Calculations on HgYAuGa (F-43m) with WC yield a formation energy of -0.55 eV per atom.
Calculations on RbLaSSe (R3m) with PBEsol yield a bulk modulus of 38 GPa.
With BLYP, we obtain for Mg2NiAg (Fm-3m) a volume of 16.8 Å³ per atom.
With LDA, we obtain for ScIn₂YN₄ (No. 160) a formation energy of -1.31 eV per atom.
With SevenNet-0 (machine-learned potential), we obtain for distrontium copper trioxide (No. 71) (ε_biax = -1.2% in the (001) plane) an energy relative to the unstrained cell of 2.201 meV/atom and a mean in-plane stress, positive in tension of -2.012 GPa.
Calculations on AuGaS₂ (No. 166) with WC yield a formation energy of -0.39 eV per atom.
Calculations on Hf₃WC₄ (No. 221) with GAM yield a calculated band gap of 0.00 eV.
With MACE-MPA-0 (machine-learned potential), we obtain for CuAl₆Si₂ (No. 189) a shear modulus (Hill average) of 23.42 GPa, a Young's modulus (Hill average) of 64.54 GPa, an elastic constant C11 of 124.7 GPa, an elastic constant C12 of 79.15 GPa, an elastic constant C13 of 65.55 GPa and an elastic constant C33 of 124.6 GPa.
With HSE06, we obtain for TaCuAl (P4/nmm) (remark: doubtful: it includes the strain energy of another functional's geometry) a formation energy of -0.08 eV per atom.
With B1WC, we obtain for CdHgZn₂O₄ (No. 160) a calculated smallest direct gap of 0.265 eV.
With r2SCAN+D3(BJ), we obtain for lithium tetraiodogallate (No. 82) a mean electronic relative permittivity of 3.472, a long-wavelength refractive index (mean over directions) of 1.863 and a birefringence (extraordinary less ordinary index) of 0.042.
Calculations on VRu₂Si (No. 225) (at 7.5 GPa) with PBEsol (remark: not the ground state) yield a volume of 12.3 Å³ per atom.